DFT results

[HSE06 on r²SCAN geometries] amorphous Ga-Zn oxide (Ga:Zn = 1:2), O atom (bonded to 1 Ga and 3 Zn; 3.88 Å from the defect) at interstitial H (charge +1; as a hydroxyl; nearest metals Zn at 2.4 Å, Zn at 2.4 Å, Zn at 2.4 Å, Ga at 2.6 Å and Zn at 2.8 Å) (remark: such values missed their lab check; a learned potential made the glass; includes a lasting rearrangement of the glass): ¹⁷O C_Q = -3.71 MHz
[r2SCAN] amorphous mixed oxide of indium, gallium and zinc in the atomic proportions 2:3:1, O atom (bonded to 2 In and 2 Ga; 2.46 Å from the defect) at interstitial H (charge -1; as H on metal; nearest metals Ga at 1.9 Å, Ga at 2.0 Å, In at 2.0 Å, Zn at 2.6 Å and In at 3.3 Å) (remark: such values missed their lab check; a learned potential made the glass; usually not the lowest form at this charge): ¹⁷O C_Q = -3.37 MHz, quadrupolar asymmetry = 0.79
[LAK on r²SCAN geometries] amorphous gallium zinc oxide with an atomic Ga:Zn ratio of 1:1, O atom (bonded to 2 Ga and 2 Zn; 3.88 Å from the defect) at an O vacancy with one H 2.4 Å away (charge -1; as H on metal; the missing O was bonded to 1 Ga and 2 Zn; the metals nearest to the vacant site are Ga at 1.4 Å, Zn at 1.6 Å, Zn at 1.7 Å, Ga at 3.3 Å and Ga at 3.4 Å) (remark: such values missed their lab check; a learned potential made the glass; metals trap two of the electrons; the sign means little, as η is near 1): ¹⁷O C_Q = 2.48 MHz
[r2SCAN] amorphous mixed oxide of indium, gallium and zinc in the atomic proportions 2:1:3, O atom (bonded to 2 In, 1 Ga and 1 Zn; 3.01 Å from the defect) at an O vacancy (charge 0; the missing O was bonded to 2 In and 1 Zn; nearest metals In at 2.0 Å, Zn at 2.3 Å, In at 2.6 Å, Zn at 2.6 Å and In at 3.0 Å) (remark: such values missed their lab check; a learned potential made the glass; it may ionize in a larger cell): ¹⁷O C_Q = 2.40 MHz, quadrupolar asymmetry = 0.45
[r2SCAN] amorphous indium gallium oxide with an atomic In:Ga ratio of 2:1, O atom (bonded to 1 In and 2 Ga; 2.93 Å from the defect) at an O vacancy with one H 4.4 Å away (charge +1; as H on metal; the missing O was bonded to 1 In and 2 Ga; the metals nearest to the vacant site are Ga at 2.1 Å, Ga at 2.5 Å, In at 2.7 Å, In at 3.1 Å and Ga at 3.2 Å) (remark: such values missed their lab check; a learned potential made the glass): ¹⁷O C_Q = 6.91 MHz, quadrupolar asymmetry = 0.15
[HSE06 on r²SCAN geometries] amorphous mixed oxide of indium, gallium and zinc in the atomic proportions 1:3:2, O atom (bonded to 1 In and 2 Ga; 3.04 Å from the defect) at an O vacancy holding one H (charge +1; as H on metal; the missing O was bonded to 2 In and 1 Ga; nearest metals In at 1.9 Å, In at 2.1 Å, Ga at 2.8 Å, Zn at 3.3 Å and Ga at 3.4 Å) (remark: such values missed their lab check; a learned potential made the glass): ¹⁷O C_Q = 5.98 MHz
[LAK on r²SCAN geometries] amorphous In2O3, O atom (bonded to 4 In; 2.71 Å from the defect) at an O vacancy holding one H (charge +1; as H on metal; the missing O was bonded to 4 In; nearest metals In at 2.0 Å, In at 2.3 Å, In at 2.4 Å, In at 2.8 Å and In at 4.0 Å) (remark: such values missed their lab check; a learned potential made the glass): ¹⁷O C_Q = 1.97 MHz
[r2SCAN] amorphous In-Ga-Zn oxide (In:Ga:Zn = 1:2:1), O atom (bonded to 1 In, 2 Ga and 1 Zn; 3.31 Å from the defect) at an O vacancy (charge +2; the missing O was bonded to 1 In, 2 Ga and 1 Zn; nearest metals In at 2.2 Å, Ga at 2.3 Å, Ga at 2.3 Å, Zn at 2.4 Å and Ga at 3.2 Å) (remark: such values missed their lab check; a learned potential made the glass; includes a lasting rearrangement of the glass): ¹⁷O C_Q = 2.89 MHz, quadrupolar asymmetry = 0.49